DFT results

[r2SCAN+rVV10] CaPtP in Pmc2₁: density = 7.55 g/cm³, energy above competing phases = -95 meV/atom, cohesive energy = 5.23 eV/atom, states at Fermi level = 0.06 per eV per atom
[r2SCAN+rVV10] ZrS₃ in P2₁/m: density = 3.72 g/cm³, energy above competing phases = -92 meV/atom, cohesive energy = 5.24 eV/atom [measured: density = 3.82 g/cm³]
[r2SCAN+rVV10] CaGd2Te4 in C2/m: density = 5.86 g/cm³, energy above competing phases = 10 meV/atom, cohesive energy = 4.69 eV/atom
[r²SCAN] La₂NiN₃ in Immm: density = 7.12 g/cm³, energy above competing phases = 23 meV/atom, cohesive energy = 5.50 eV/atom, states at Fermi level = 0.23 per eV per atom